r²SCAN predicts that La3Al3Si (Imm2) has a magnetization of 0.070 T and a spin polarization P at the Fermi energy of 35 %.
r2SCAN+U predicts that LiLa4Mn3O12 (P-1) has a magnetization of 0.50 T and a spin polarization P at the Fermi energy of 100 %.
r²SCAN gives Y2AuGe2 (C2/m) a magnetization of 0.040 T and a spin polarization P at the Fermi energy of -34 %.
r2SCAN+rVV10 predicts that NaTiVTe4 (P1) has a magnetization of 0.13 T and a spin polarization P at the Fermi energy of 69 %.